formula & space group & system & method & remark & result \\
\hline
HfO$_{2}$($\bar{1}$11) (monoclinic, hydroxylated, 2.3 terminal OH + 2.3 bridging OH + 2.3 H$_{2}$O per nm²) & - & intact adsorbed MoO2Cl2, coverage 0.76 per nm² & r2SCAN on r2SCAN+rVV10 geometries & a bond of the surface opens & adsorbate-induced VL shift vs. the surface before adsorption 0.58 eV \\
bare (110)-oriented Mo & - & band of the torsion of CH3 bonded to three Mo (one mode per cell) at the reacting site before the step Me* → CH2* + H* (earlier: Me is adsorbed alone), 1.1 nm² cell & rev-vdW-DF2 & such values missed their lab check in r2SCAN+rVV10 & harmonic frequency ω 450 1/cm \\
the reaction AlCl3* → AlCl2* + Cl* on Al-terminated Al3Ti(110) precovered with 10.0 Cl per nm² & - & 1.4 nm² cell & RPBE//rev-vdW-DF2 & the layer has a lower arrangement that the search missed; the surface itself rearranges; the layer rearranges into a higher form than its reference, and a lower one may exist; may include a further rebuilding of the surface; only an estimate, as no saddle converged; a reactant or product has no intact minimum & energy of the activated complex relative to the reactant in the gas phase 4.34 eV; TS energy shift, covered minus clean surface, gas-referenced 5.31 eV \\
the reaction CH3CHCH2* → CH2CHCH2* + H* on Ir(211) precovered with 7.3 CO per nm² & - & 1.09 nm² cell & harmonic transition-state theory on RPBE//rev-vdW-DF2 & the layer rearranges into a higher form than its reference, and a lower one may exist; the layer rearranges into a lower form than its reference; the layer has a lower arrangement that the search missed; the barrier may be too high, as the path starts above the reactants' lowest state & 300 °C reverse rate constant per site at unit coverages, log10(k/s⁻¹) 7.6 \\
sphalerite-type ZnS(110) carrying one H$_{2}$S per surface Zn atom, one in three dissociated to SH and H & - & reaction S-H* + ZnEt2 → S-ZnEt* + C2H6 (first ligand exchange), 1.22 nm² cell & r2SCAN+rVV10 & the reference surface relaxed to a lower form & zero-point vibrational contribution to the activation energy out of the adsorbed precursor state -0.07 eV; zero-point correction to E$_{TS}$, with the separated reactants as the zero of energy -0.05 eV; zero-point correction to E$_{ads}$ before reaction 0.02 eV; zero-point vibrational energy (ZPVE) correction to the reaction energy between separated reactants and separated products 0.07 eV \\
an extra Mg atom in amorphous Nb2O5 & - & charge +2, mean over cells & HSE06 on r2SCAN geometries & not checked against measurements; a learned potential made the glass & migration barrier over 10 Å from the lowest-energy site 1.50 eV \\
clean anatase TiO$_{2}$(101) surface & - & surface O atom (bonded to 2 Ti, and to O of the adsorbate; 0.1 Å above the adsorbate-free surface's top heavy atom) beside adsorbed atomic O, coverage 0.86 per nm² & HSE06 ΔSCF on r2SCAN+rVV10 geometries & - & O 1s BE (vs. E$_{vac}$ of the adsorbate-free surface, one-point calibration to experiment) 538.15 eV; ΔBE(O 1s) vs. the substrate peak 2.50 eV \\
hexagonal vanadium disilicide & P6$_{2}$22, No. 180 & He bound to the V vacancy, He next to 10 Si and 4 V & r2SCAN meta-GGA & - & minimum He-Si distance 2.45 angstrom; minimum He-V distance 3.11 angstrom; distance from He to the nearest ideal V lattice site (vacant) 0.00 angstrom \\
formation of Al* and I* from AlI* on a Ni$_{2}$Al$_{3}$(10$\bar{1}$1) slab with Al termination & - & - & harmonic transition-state theory on optB88-vdW//rev-vdW-DF2 & the same calculation in rev-vdW-DF2 missed its lab check on barriers & log₁₀ of the forward rate constant k$_{f}$ (s⁻¹) at 200 °C 10.6; log₁₀ of the forward rate constant k$_{f}$ (s⁻¹) at 300 °C 10.9; log₁₀ of the forward rate constant k$_{f}$ (s⁻¹) at 400 °C 11.2; 300 °C reverse rate constant per site at unit coverages, log10(k/s⁻¹) 6.9; base-10 logarithm of the reactive sticking coefficient at 300 °C 0.0 \\
gallium mononitride & - & Li–As complex (Li$_{\mathrm{i}}$–As$_{\mathrm{N}}$), charge +1, atom: As with 4 Ga at 2.26 to 2.28 Å and 1 Li at 2.56 Å, part of the defect & HSE06 ΔSCF on r2SCAN geometries & such values missed their lab check & As 3d BE shift referenced to the arsenic-on-gallium defect with charge +2 -4.64 eV \\
monoclinic indium gallium zinc oxide & P2/m, No. 10 & vacancy–Ga complex (V$_{\mathrm{In}}$–Ga$_{\mathrm{Zn}}$), with its cations ordered, on the In site with 6 O neighbours at a mean 2.19 Å, net spin 2 μB at charge 0 and 1 μB at charge -1 & DD-r2SCAN & one charge is never the lowest (negative U); the same atoms are lower as another defect & (0/-1) charge transition level above the VBM 1.44 eV; (0/-1) charge transition level below the CBM 2.64 eV \\
aluminium nitride & - & vacancy–Li complex (V$_{\mathrm{N}}$–Li$_{\mathrm{Al}}$), charge 0, spin 1/2, about Cs symmetry, nucleus: Al with 3 N at 1.84 to 1.85 Å, with the most spin, mean of 2 alike & DD-PBE0 on HSE06 geometries & the isotropic part lacks core polarization & isotropic component of the aluminum-27 hyperfine interaction 87.9 MHz; ²⁷Al anisotropic hyperfine constant b (A∥ = a + 2b) 15.5 MHz \\
monoclinic Al$_{7}$BN$_{8}$ & Cm, No. 8 & Ni interstitial, an ordered alloy, with the pure elements as reservoirs & rev-vdW-DF2 with HSE06 band edges & a lower state may be missing; not checked against measurements & formation energy for E$_{F}$ in the middle of the band gap 2.39 eV; energetically most favorable charge state, Fermi level halfway between VBM and CBM 0.00 e \\
amorphous In-Ga oxide (In:Ga = 1:5) & - & Ga atom (bonded to 4 O; 2.87 Å from the defect) at interstitial H (charge -1; as H on metal; nearest metals Ga at 1.5 Å, Ga at 2.3 Å, Ga at 2.9 Å, Ga at 3.3 Å and In at 3.4 Å) & LAK on r2SCAN geometries & such values missed their lab check; a learned potential made the glass; usually not the lowest form at this charge & C_Q(⁷¹Ga) -25.7 MHz \\
bare In0.5Ga0.5As(110) & - & etch step *AsH2 + *AsH → *As + AsH3(g) (AsH3 forming from AsH2 and a neighbouring AsH; once the site has reacted with 3 HCl), 1.46 nm² cell & HSE06-D3(BJ)//r2SCAN+rVV10 & not checked against measurements; a higher saddle may lie on the way; the alloy is an ordered stand-in; the initial surface may have a lower form; the saddle covers only a later part of the step & activation energy E$_{a}$ 1.46 eV \\
a single Ti adatom at an A step (with a square microfacet) of Pd(111) & - & - & RPBE & the adatom is metastable, as it's lower once it enters or rearranges the surface; the program warned about an electronic state; the slab's magnetism may be an artefact & energy at the lower step edge relative to the terrace -1.041 eV \\
bare Al(111) & - & ordered monolayer of the amine C18H39N (R-NH2 → RNH2*, R = octadecyl), 4.15 molecules per nm², 2 per cell & r2SCAN+rVV10 on rev-vdW-DF2 geometries & this kind of calculation missed its lab check; such changes were mostly too negative; a thicker slab binds a little more weakly; its size may be too small, as electrons may leak into the layer & change in work function after coating (Δφ) -2.67 eV \\
SiO$_{2}$(101) (α-cristobalite, 4.9 single silanols/nm²) & - & reaction Ge-O-H* + ZnEt2 → Ge-O-ZnEt* + C2H6 (next cycle's ligand exchange; following O-H* + GeCl4 → O-GeCl3* + HCl and then O-GeCl3* + H2O → O-GeCl2(OH)* + HCl and then O-GeCl2(OH)* + H2O → O-GeCl(OH)2* + HCl and then O-GeCl(OH)2* + H2O → O-Ge(OH)3* + HCl; the grafted Ge is bonded to one O of the surface), 1.63 nm² cell & HSE06-D3(BJ)//r2SCAN+rVV10 with a CCSD(T) cluster correction & not checked against measurements; other bonds change too & E(separated products) − E(separated reactants) -1.62 eV; energy change on going from infinitely separated reactants to surface-bound products, before any desorb -1.96 eV; gaseous product desorption energy 0.34 eV \\
Si–Ge bond oxidation reaction between Si(OH)$_{3}$-GeH$_{3}$ (cluster representation of SiGe) and the aqueous H$_{2}$O$_{2}$/HCl system & - & 3 further explicit waters, etchant at 1 mol/L, its parts already together, multistep oxidation & ωB97M-V/C-PCM//B3LYP-D4 & this method missed its lab check & complexation free energy at 25 °C (reactant complex minus separated reactants) 11.8 kJ mol⁻¹; free energy of activation from the separated reactants to the first transition state at 25 °C (Si–O bond formation with 2 hydrogen transfers) 58.7 kJ mol⁻¹; relative Gibbs energy of the intermediate adduct (25 °C, separated reactants taken as zero) 50.9 kJ mol⁻¹; Gibbs free energy of TS2 (Ge–O bond formation, Si–Ge and O–O bond cleavage, H transfer) relative to the separated reactants at 25 °C 87.4 kJ mol⁻¹; G$_{rel}$ of the product complex (25 °C, reference: infinitely separated reactants) -465.8 kJ mol⁻¹ \\
AlN with dual cation substitution by Ca (16.7%) and Hf (16.7%) in the layered-hexagonal (h-BN-type) phase, layers held planar & - & clamped to the wurtzite phase's (0001) plane at +2% biaxial strain, one quasi-random Al32Ca8Hf8N48 cell & r2SCAN meta-GGA & not checked against measurements & energy above the wurtzite film 208.6 meV per formula unit \\
Si$_{2}$H$_{6}$_ads + Cl_ads → SiH$_{3}$SiH$_{2}$_ads + HCl_ads on mixed Si/Ti-terminated C54-TiSi$_{2}$(131) (a < b < c) & - & - & harmonic transition-state theory on r2SCAN+rVV10//rev-vdW-DF2 & the same calculation in rev-vdW-DF2 missed its lab check on barriers; only an estimate, as no saddle converged; a reactant or product has no intact minimum & log10 of the forward rate constant in s⁻¹ at 200 °C, per site at unit coverages -11.1; log10 of the forward rate constant in s⁻¹ at 300 °C, per site at unit coverages -6.8; log10 of the forward rate constant in s⁻¹ at 400 °C, per site at unit coverages -3.8 \\
cubic boron nitride & F$\bar{4}$3m, No. 216 & Zn atom occupying a B lattice site, charge 0, spin 1/2, about C3v symmetry, nucleus: B with 4 N at 1.50 to 1.58 Å, 3.19 Å from the atom with the most spin, mean of 6 alike & HSE06 hybrid DFT & the sign means little, as η is near 1 & nuclear quadrupole coupling constant of ¹¹B -0.46 MHz; quadrupolar asymmetry parameter η$_{Q}$ 0.98 \\
monoclinic ZrO2 & P21/c & Os on Zr's site, charge -3, spin 1/2, about C1 symmetry, nucleus: Os with 4 O at 1.97 to 2.09 Å and 1 Zr at 2.64 Å, part of the defect and with the most spin & HSE06 hybrid DFT & transition-metal guests' couplings missed their lab check; this charge is never the stable one; much of the isotropic part may be the PAW potential's error; the PAW potential made test molecules' isotropic parts too large; the orbital term is left out, and may be large; the isotropic part lacks core polarization; in a test radical the isotropic part was over 25% off the all-electron value & osmium-189 hyperfine tensor eigenvalue closest to zero -205 MHz; principal value of A(¹⁸⁹Os) of intermediate magnitude -223 MHz; ¹⁸⁹Os HFC tensor eigenvalue with the largest absolute value -435 MHz \\
beta-Ga2O3 & C2/m & Ca on Ga's site next to a vacancy of Ga, charge -1, spin 1/2, on the Ga site with 4 O at a mean 1.84 Å and the Ga site with 6 O at a mean 2.00 Å, about C1 symmetry & DD-PBE0 on HSE06 geometries & - & total calcium spin population 0.00 electrons; total gallium spin population 0.00 electrons; total oxygen spin population 1.00 electrons \\